First-principles data

| Crystal | Space group | Case | Theory | Remark | Result | experiment |
|---|---|---|---|---|---|---|
| SrAlSiN3 | Cc | temperature: 600, bands: hse06, carriers: holes, doping: 19 | strained cells' stresses (r²SCAN) | - | AMSET input longitudinal modulus 307 GPa | - |
| HoCrTeO6 | P-31c | (10-13) slab | r²SCAN+U+rVV10 | may be polar | surface energy γ 1.59 J/m2 | - |
| PrPt | Cmcm | - | Meep, on r²SCAN | - | photomask dense-line image contrast 94.5 %; best focus (BF) difference between two pitches on the photomask 9.1 nm | - |
| Ba5Ta4O15 | P-3m1 | - | r²SCAN+rVV10 | - | E_form -3.38 eV per atom | - |
| Ba2InO3Cl | P4/nmm | - | r²SCAN | - | elastic shear modulus 36 GPa; Young's modulus of elasticity 92 GPa | - |
| DyV2Fe10 | Immm | (001) slab | r²SCAN | - | surface energy γ 2.22 J/m2 | - |
| Ga3O3(AsO4) | R3m | (13-41) slab | r²SCAN | - | surface energy γ 1.44 J/m2 | - |
| Sc3In2Te6 | C2/m | - | the Boltzmann equation for a metal (r²SCAN, scaled by Ziman's formula, with PBEsol's spin-orbit correction) | - | phonon-limited electrical resistivity at 77 K from the Ziman formula 20.16 μΩ-cm | - |
| Sr2In2SnS7 | P21/m | (100) surface | r²SCAN+rVV10 | - | E_vac − E_VBM 5.95 eV | - |
| Sc3AuN | Imma | - | Ziman's formula (on r²SCAN's electron-phonon coupling, with PBEsol's spin-orbit correction) | - | temperature coefficient of the phonon-limited resistivity at 300 K (r2SCAN, with any spin-orbit correction) 0.377 % per K | - |
| La2Pd6Sb | C2/m | - | Ziman's formula (on r²SCAN's electron-phonon coupling, with PBEsol's spin-orbit correction) | - | temperature coefficient of the phonon-limited resistivity at 300 K (r2SCAN, with any spin-orbit correction) 0.344 % per K | - |
| Li12Mg6Al | R-3 | - | r²SCAN+rVV10 | - | magnetic moment 0.00 μ_B/atom | - |
| GaAl2N3 | Cm | - | fully quasi-harmonic phonons in HSE06 (with r²SCAN's k-mesh correction) | - | full-QHA orientation-averaged linear expansion coefficient αL at 300 K with the HSE06 hybrid functional 3.2 ×10⁻⁶ K⁻¹ | - |
| ScCoB4 | Pbam | - | r²SCAN | - | mass density 4.76 g/cm3; decomposition energy (negative if stable) -39 meV per atom; cohesive energy per atom 6.24 eV per atom; DOS at EF 0.31 per eV per atom | - |
| In5SnSb3Te | P1 | - | Boltzmann equation in r²SCAN | - | proportion of κL due to wave-like phonon tunnelling at 300 K (Boltzmann equation, r2SCAN) 1.67 %; average frequency-normalised phonon linewidth at 300 K (Boltzmann transport, r2SCAN) 1.29 % | - |
| SnSb2Te4 | R-3m | - | vdW-DF-cx | - | mass density 6.52 g/cm3; decomposition energy (negative if stable) 2 meV per atom | density 6.493 g/cm³ (trigonal, calculated from lattice parameters) |
| Hf4ON | P21/c | - | r²SCAN | - | E_form -1.62 eV per atom | - |
| NiGeO3 | R-3 | - | Boltzmann equation in the hybrid HSE06 | without scattering by spins | anisotropy factor κ_lat(max)/κ_lat(min) at T = 300 K from the BTE with the HSE06 hybrid functional 1.13; lowest principal lattice thermal conductivity (LTC) at 300 K from an HSE06 phonon BTE calculation 15.58 W m-1 K-1; average lattice thermal conductivity at 300 K (HSE06) 16.94 W m-1 K-1 | - |
| Dy3Cu3Sb4 | I-43d | - | HSE06 | 4f levels left out | calculated bandgap 0.61 eV | - |
| ErFe2Al | P63/mmc | (0001) slab | r²SCAN | - | surface energy γ 1.77 J/m2 | - |
| CsAu3Ga2 | Pnma | - | r²SCAN | - | mass density 10.41 g/cm3; decomposition energy (negative if stable) -16 meV per atom; cohesive energy per atom 3.11 eV per atom; DOS at EF 0.34 per eV per atom | - |
| Li7SbO6 | R3 | - | r²SCANh | - | magnetic moment 0.00 μ_B/atom | - |
| Ni3Pt2B2 | C2/m | (001) slab | RPBE | - | H adsorption energy (RPBE) -0.44 eV | - |
| SrNdAlO4 | I4mm | - | an optimally tuned hybrid (PBE-based) | 4f levels left out | calculated energy difference ΔEg between the smallest direct and fundamental band gaps using the optimally tuned (OT) hybrid 0.28 eV; tuned short-range Hartree–Fock exchange fraction 27.2 %; Wannier spread Ω of the orbital used for tuning 1.31 Å² | - |
| Sc3Cu4Ga4 | Immm | - | r²SCAN | - | E_form -0.46 eV per atom | - |
| Ag5Cr2F12 | P-1 | - | r²SCAN | - | maximum magnetic moment on an individual atom 2.19 μB; saturation magnetic polarisation Js 0.22 T; magnitude of the spin polarization at the Fermi level 100 %; FM stabilisation energy against the most favourable competing order 14 meV per magnetic atom | - |
| LiIr | P-6m2 | - | r²SCAN | - | bulk modulus 157 GPa | - |
| CsHgTl4 | Pmma | - | r²SCAN, with independent particles | - | k_film(193 nm) 1.30; film RI at 193 nm 0.69; absorber thickness for OD = 3 at λ = 193 nm 89 nm | - |
| orthorhombic LiGaSe2 | - | - | r²SCAN | - | lattice thermal conductivity along the most conductive direction at 300 K (BTE, r2SCAN) 8.50 W m-1 K-1 | - |
| Mg4ZnSe5 | R3m | - | derived from AMSET without the carriers' screening of phonons (r²SCAN's bands fitted to HSE06's, with spin-orbit coupling), and from the phonons' Boltzmann equation (r²SCAN+rVV10) | - | dimensionless figure of merit at 600 K, optimised over electron concentration, with the phonon thermal conductivity scaled from 300 K 0.0248 | - |
| Sr2Ga2S5 | Pbca | - | a photodiode's simulation (drift-diffusion, with HSE06's gap and AMSET on r²SCAN's bands) | for evenly absorbed light, since the calculation absorbs none | photodiode cut-off frequency 0.83 GHz; photocurrent density at saturation 219.8 A/cm² | - |
| LaP5 | P21/m | - | r²SCAN | - | average volume per atom 21.8 Å³ per atom | - |